Calculations on substitutional potassium on the gallium site (KGa) in wurtzite gallium mononitride (charge 0, spin 1, about Cs symmetry, nucleus: Ga with 4 N at 1.93 to 1.94 Å, 1.94 Å from the atom with the most spin, mean of 2 alike) with HSE06 (remark: the isotropic part lacks core polarization) yield a ⁶⁹Ga principal hyperfine coupling constant (smallest in magnitude) of -45.8 MHz, a ⁶⁹Ga A-tensor eigenvalue of intermediate magnitude of -46.5 MHz and a largest-magnitude principal value of the ⁶⁹Ga hyperfine tensor of -47.7 MHz.